| formula | symmetry | system | measured | theory | remark | result |
|---|---|---|---|---|---|---|
| (100) rutile-type WO2 surface | - | 12.5-Å-thick slab | WO2 (P21/c): work function = 4.95 eV | r²SCAN | - | work function 5.93 eV |
| beta-Si3N4 | P63/m | neutral Si interstitial, 28-atom cell | undoped Si3N4 (amorphous): band gap = 5.0 eV (stoichiometric) | PBE0@PBE | doubtful | calculated widest gap near the Fermi level 2.583 eV |
| (100) MnP-type WP surface | #62 | 8.6-Å-thick slab | - | GGA-PBE | - | mean distance to the nearest neighbour 2.450 Å; distance between the film's outermost nuclei 7.495 Å; shortest distance between two atoms 2.420 Å |
| hexagonal La2O3 | P-3m1 | (0001) surface, 6.2 Å film | La2O3 (C-form, Ia-3): optical gap = 5.6 eV (film, onset of strong absorption, UV absorption edge) | HSE06@PBE | - | calculated smallest direct gap 5.469 eV |
| IrCu | P-6m2 | - | - | GGA-PBEsol | without LO-TO splitting | highest zone-center phonon frequency 249 cm⁻¹ |
| ordered Ta0.5Nb0.5N | #25 | neutral vacancy on the niobium sublattice (site 1 of 2), 24 atoms/cell | - | GGA-PBEsol | - | density of states within about 0.4 eV of the Fermi level 0.292 states/eV per atom |
| Al3Ga2P3As2 | #8 | - | - | B3LYP | - | calculated band gap 2.83 eV |
| ferroelectric LiNbO3 | R3c | (11-20) surface, 10.4 Å film | - | GGA-PBE | - | ionization potential 6.67 eV |